Computed values

When Sn (Ia-3) is calculated with rev-vdW-DF2, the theoretical E_gap is 0.00 eV. When Sn (α, Fd-3m) is measured, the band gap is 0.0 eV (300 K).
We ran PBE+U on Ca3VO4F (I4/mcm) and found that its maximum site-projected spin moment is 1.800 Bohr magnetons.
When HfZrH4 (Fd-3m) is calculated with TPSS, the DOS within ~0.4 eV of E_F is 0.341 states/eV per atom.
When hexagonal intermetallic ThIrCd (P-62m) is calculated with r²SCAN, the crystallographic density D_x is 13.28 g/cm³, the avg. NN distance r_NN is 2.891 angstrom, the unit-cell parameter a is 7.572 angstrom, the c-axis length is 4.054 angstrom and the average nearest-neighbor distance at the 12-coordinate Cd site is 3.158 angstrom.
We ran r²SCAN on trigonal Re2SSe2Te (P3m1) and found that its magnetic moment is 0.08 μB/atom.
When orthorhombic PbCaZr2O6 (lead calcium zirconium oxide) (Cmmm) is calculated with MACE-MPA-0 (machine-learned potential), the cell volume per atom is 14.2 Å³ per atom.
When MoReS4 (P-6m2) is calculated with MACE-MPA-0 (machine-learned potential) (remark: doubtful: it includes the strain energy of another functional's geometry), the E_form is -0.59 eV atom⁻¹.
When monoclinic CsMnSn3O8 (cesium manganese tin oxide) (Pc) is calculated with PBE+U, the magnetic moment is 0.31 μB/atom.
We ran r²SCAN+D3(BJ) on Re2S2SeTe (P3m1) and found that its theoretical E_gap is 0.00 eV.
We ran HSE on Sc2YAlO6 (P-6m2) and found that its theoretical minimum direct band gap is 5.107 eV.
When cubic Zn3As2 (zinc arsenide) (Ia-3) (-2% biaxial strain in the (001) plane) is calculated with B3LYP (remark: doubtful: the step to a band edge, which was taken from another method's bands, may not hold here), the theoretical E_gap is 0.74 eV. As measured, unstrained Zn3As2 (tetragonal) has a band gap of 0.93 eV (300 K).
When trigonal CaCd2Sb2 (calcium cadmium antimonide) (P-3m1) is calculated with r²SCAN, the lowest ω_opt(Γ) (< 0 if imaginary) is 47.11 cm^-1.
When hexagonal intermetallic NbMnFe4 (P63mc) is calculated with SevenNet-0 (machine-learned potential), the E_form is -0.10 eV atom⁻¹.
When rhombohedral Li2TaNbO6 (lithium tantalum niobium oxide) (R-3) (at 2.5 GPa) is calculated with GGA-PBE, the cell volume per atom is 10.7 Å³ per atom.
When a 2D form of CoPd5I2 (cobalt palladium iodide) is calculated with HSE (remark: doubtful: this k-mesh is coarse for a metal), the workfunction is 4.65 eV.
When breithauptite (NiSb) (P63/mmc) (+1% uniaxial strain along [0001]) is calculated with GGA-PBEsol, the DOS within ~0.2 eV of E_F is 0.494 states/eV per atom, the mean magnitude of the group velocity on the Fermi surface is 6.245 10⁵ m/s, the energy difference ΔE with respect to the unstrained lattice is 0.565 meV per atom and the uniaxial stress (tension positive) is 1.393 GPa.